Computed values

Calculations on the gas-phase reaction Al(CH3CH(CH2)CH3)2(N(CH3)2) → Al(CH3CH(CH2)CH3)(N(CH3)2) + CH3CH(CH2)CH3 with CCSD(T)//PBE0-D3(BJ) (remark: not checked against measurements) yield a reaction enthalpy at 298 K of 331.5 kJ/mol.

With r²SCAN molecular dynamics, we obtain for one impact of a neutral 25 eV Ar atom on (100)-oriented Si slab with a 2×1 reconstruction and every dimer atom singly terminated by Cl (incident along the normal, aimed at a point 0.1 Å from the highest Si atom, on a line that passes 0.75 Å from Cl 1.9 Å above the top and 0.10 Å from Si at the top, slab at 0 K, depths below the host's highest atom, negative above it) (remark: one trajectory, not a mean) a depth of the projectile (at 1.2 fs) of -5.51 Å, a depth of the projectile (at 7.1 fs) of -4.86 Å, a depth of the projectile (at 13 fs) of -4.21 Å, a depth of the projectile (at 19.3 fs) of -3.57 Å, a depth of the projectile (at 23.8 fs) of -3.20 Å and a depth of the projectile (at 29.6 fs) of -2.89 Å.

With PBEsol, we obtain for C substituting for Si at the (011) twin boundary in MnP-type NiSi (one solute atom per 0.66 nm²) (remark: not checked against measurements) a segregation energy from a substitutional site in bulk NiSi (negative if bound) (most stable site) of -0.37 eV.

Calculations on the reaction Ru(tmm)(CO)3 → Ru(tmm)(CO)2* + CO (Ru(tmm)(CO)3 = tricarbonyl(trimethylenemethane)ruthenium) at a full inhibitor layer of aniline (bound by aniline + OH* → C6H6N* + H2O; 2.3 per nm²), less one molecule per cell, on hydroxylated monoclinic ZrO2(-111), with 4.5 bridging OH per nm² (1.33 nm² cell, gas at 10 Pa) with transition-state theory on HSE06-D3(BJ)//r²SCAN+rVV10 (remark: not checked against measurements; an unconfirmed saddle; with estimated vibrations) yield a log10 of the net rate per site in s⁻¹, ignoring competing reactions (150 °C) of -9.8, a log10 of the net rate per site in s⁻¹, ignoring competing reactions (250 °C) of -7.7 and a log10 of the net rate per site in s⁻¹, ignoring competing reactions (350 °C) of -6.4.

Calculations on gaseous MoOCl(OiPr)⁻ (doublet, anion of: chloro(isopropoxo)oxomolybdenum) with r²SCAN-D4//ωB97X-D3(BJ) yield an electronic energy of the quartet relative to the doublet of 0.15 eV.

With r2SCAN, we obtain for an O atom (bonded to 2 In and 1 Ga; to 3 In and 1 Ga without the defect; 3.65 Å from the defect) at interstitial H (charge -1; as H on metal; nearest metals Ga at 1.8 Å, In at 1.9 Å, Ga at 2.7 Å, Zn at 3.0 Å and In at 3.1 Å) in InGaZnO₄ in the amorphous state (remark: not checked against measurements; a learned potential made the glass; usually not the lowest form at this charge; without the cell's charged background, about 0.2 eV higher per unit of positive charge; with the core hole its sign may differ) an initial-state O 1s binding-energy shift (relative to its element's mean in the defect-free film) of -0.26 eV and an initial-state O 1s binding-energy shift (relative to the same atom without the defect) of -0.31 eV.

Calculations on an F atom (in ClF, which has no bond to the surface; bonded to Cl; accepting an H bond from O) of reacted ClF3 (split into ClF (with no bond to the surface) and 2 × F (on Hf)) on amorphous HfO2 with 6.7 OH per nm² (coverage 0.84 per nm²) with PBEsol ΔSCF on r²SCAN+rVV10 geometries (remark: not checked against measurements; one small patch, and a learned potential made the glass; other products may be lower; less sure, as electrons probably drifted into a level that the hole pulls down) yield a core-level F 1s binding-energy shift (relative to F bonded to Cl in gaseous ClF3, the mean over its unlike such atoms) of -3.57 eV.

With PBE0-D3(BJ)//ωB97X-D3(BJ), we obtain for the gas-phase dissociative ionization e⁻ + C3H6 → C2H3⁺ + CH3 + 2 e⁻ (parent molecule: propene) a thermochemical threshold energy at 0 K of 12.94 eV.

With r²SCAN+rVV10, we obtain for the reaction N-H* + HfCl4 → N-HfCl3* + HCl (first ligand exchange) on TiN(111), with a full layer of NH in the places of the next N (0.93 nm² slab cell) a length of the new Hf-N bond in the product of 2.11 Å.

With binary-encounter-Bethe (BEB) theory on Hartree-Fock orbitals with an ωB97M-V threshold, we obtain for gaseous Pt(PMe3) (name: (trimethylphosphine)platinum) (remark: not checked against measurements; its ionization threshold is unsure; Hartree-Fock's electronic state may differ from DFT's) an electron-impact ionization rate coefficient (Maxwellian electrons, kT = 2 eV) of 1.6e-15 m³/s, an electron-impact ionization rate coefficient (Maxwellian electrons, kT = 3 eV) of 8.4e-15 m³/s, an electron-impact ionization rate coefficient (Maxwellian electrons, kT = 5 eV) of 4e-14 m³/s and an electron-impact ionization rate coefficient (Maxwellian electrons, kT = 10 eV) of 1.7e-13 m³/s.

With LAK + Boltzmann transport with a constant mean free path, we obtain for RhZrGe (Pnma, orthorhombic) (relaxed using the r2SCAN functional, b the shortest axis and c the longest) (remark: the same calculation in r2SCAN missed its lab check) an ordinary weak-field Hall coefficient at 295 K (negative if electron-like) (field along a) of -1.53 ×10⁻¹⁰ m³/C, an ordinary weak-field Hall coefficient at 295 K (negative if electron-like) (field along b) of 2.05 ×10⁻¹⁰ m³/C, an ordinary weak-field Hall coefficient at 295 K (negative if electron-like) (field along c) of 1.45 ×10⁻¹⁰ m³/C and an ordinary weak-field Hall coefficient at 295 K (negative if electron-like) (averaged over directions) of 0.655 ×10⁻¹⁰ m³/C.

With r²SCAN+rVV10, we obtain for the reaction ZrBr* + F* + HBr(g) → ZrBr2* + HF(g) at a top Zr atom (originally bonded to 6 F) on beta-ZrF₄ (100) (lateral cell area of 1.54 nm²) (remark: not checked against measurements; a state may be metastable) a reaction energy of the ligand's uptake of 0.35 eV.

With scalar-relativistic r²SCAN, we obtain for a neutral Zn atom interacting with a neutral Kr atom in vacuum (energetically most favorable electronic state identified) a highest occupied orbital energy (2 Å apart) of -4.42 eV, a highest occupied orbital energy (2.2 Å apart) of -4.76 eV, a highest occupied orbital energy (2.4 Å apart) of -5.10 eV, a highest occupied orbital energy (2.6 Å apart) of -5.39 eV, a highest occupied orbital energy (2.8 Å apart) of -5.63 eV and a highest occupied orbital energy (3 Å apart) of -5.82 eV.

Calculations on a shorted capacitor of wurtzite Al0.67Sc0.33N (0001) between Mo(110) electrodes (8 cation planes thick, ordered alloy with zigzag chains of the rarer cation, bcc Mo strained to fit the film, abrupt single-domain model, with 2/3 N added for each outermost cation at its top interface, polarized away from the top interface) with TASK on r²SCAN+rVV10 geometries (remark: not checked against measurements; an electrode reconstructed) yield an out-of-plane electric field in the film (negative if it opposes the polarization) of -2.8 MV/cm.

With HSE06+rVV10 on r²SCAN+rVV10 geometries, we obtain for In single atom + V_S(top) + V_S(bottom), same column, in free-standing 1H-MoS₂ monolayer (as adsorbed, periodic sheet model with 79 atoms) a highest filled level relative to the vacuum (on the atom's side) of -5.57 eV and a lowest empty level relative to the vacuum (on the atom's side) of -4.41 eV.

With ωB97M-V//ωB97X-D3(BJ), we obtain for the gas-phase dissociative electron attachment e⁻ + AsHEt → AsEt + H⁻ (remark: not checked against measurements) a thermochemical threshold energy at 0 K of 2.15 eV.

Calculations on Gd-doped polar orthorhombic ZrO₂ (Pca2₁) with Gd on 6.25% of cation sites and charge-compensating vacancies on 1.56% of O sites (film orientation (001), biaxial strain +1%, alloy model: one Zr₃₀Gd₂O₆₃ SQS, domain state: single, tensor axes: 1 = long axis, 3 = P direction from the fluorite reference) with r²SCAN+rVV10 (remark: not checked against measurements) yield a piezoelectric constant d33,f of a clamped film (along its normal) of -4.41 pm/V.

Calculations on the asymmetric 50.1° grain boundary (2 -3 0)/(-2 8 -7) (Σ39) in fcc Ir with PBEsol+SOC + Landauer transport (remark: the same calculation in r2SCAN missed its lab check) yield a specific resistance of 0.626 fΩ m², a mean electron reflection probability (incident from the (2 -3 0) grain) of 55.0 %, a mean electron reflection probability (incident from the (-2 8 -7) grain) of 54.4 % and a Landauer conductance per area of 0.8732 ×10¹⁵ S/m².

With r²SCAN+rVV10, we obtain for Sr-doped polar orthorhombic ZrO₂ (Pca2₁) with Sr on 9.38% of cation sites and charge-compensating vacancies on 4.69% of O sites (mechanically free, single Zr₂₉Sr₃O₆₁ SQS, monodomain, long axis as 1, polarization as 3, sign of P taken from the fluorite reference) a clamped-ion piezoelectric constant e33 of 0.47 C/m², an internal-strain part of the piezoelectric constant e33 of -1.71 C/m² and a clamped-ion elastic constant C33 of 397 GPa.

With RPBE + transition-state theory with r²SCAN vibrations, we obtain for Ru2Si (Pnma) (0.2 at.% excess Ru) (remark: the same calculation in r2SCAN missed its lab check on diffusion in compounds; a lower path may exist) a Arrhenius activation energy at 300 °C of the net-transport (not tracer) diffusivity of Ru (along a) of 3.38 eV, a log10 of the net-transport (not tracer) diffusivity of Ru in cm²/s at 100 °C (along a) of -45.5, a log10 of the net-transport (not tracer) diffusivity of Ru in cm²/s at 300 °C (along a) of -29.6 and a log10 of the net-transport (not tracer) diffusivity of Ru in cm²/s at 400 °C (along a) of -25.2.

With rev-vdW-DF2, we obtain for an ordered monolayer of the thiol C12H26S (R-SH → RS* + ½ H2, R = dodecyl) on clean Ta(110) single-crystal surface (5.21 molecules/nm², 2 per cell) (remark: not checked against measurements) a reaction energy per molecule (from the uncoated surface and the gas, negative if favourable) of -3.53 eV, a reaction energy per area (from the uncoated surface and the gas, negative if favourable) of -18.4 eV/nm² and a work function of the uncoated surface of 5.06 eV.

With harmonic transition-state theory on rev-vdW-DF2, we obtain for the CH₃CHCH* → CH₂CHCH* + H* step on the Si-terminated RhSi(011) slab (MnP prototype, axes b < a < c) (remark: this method missed its lab check on barriers) a log10 of the forward rate constant in s⁻¹ (200 °C) of 3.4, a log10 of the forward rate constant in s⁻¹ (300 °C) of 4.9, a log10 of the forward rate constant in s⁻¹ (400 °C) of 5.9 and a log10 of the backward rate constant in s⁻¹ (300 °C, per site at unit coverages) of 4.8.

Calculations on V_O + 2 H near the amorphous SiO₂/amorphous InGaZnO₄ interface, model 2 (at a depth of 5.7 Å in amorphous SiO₂ from interface 1) with HSE06 (remark: one site in one model; a metastable level; the passivant doesn't stay bonded at the defect; this method missed its lab check) yield a transition level above valence band of amorphous InGaZnO4 (+2/0) of 1.30 eV.

Calculations on BePd₂ (I4/mmm, tetragonal) ((110)-oriented single crystal, current direction [11̄0], completely diffuse boundary scattering at the surfaces) with r²SCAN + a Boltzmann size-effect model (remark: not checked against measurements; its bulk resistivity comes from a calculation that missed its lab check) yield a square-wire resistivity at 295 K (5 nm wide) of 21.4 μΩ cm, a square-wire resistivity at 295 K (10 nm wide) of 12.3 μΩ cm and a square-wire resistivity at 295 K (20 nm wide) of 7.57 μΩ cm.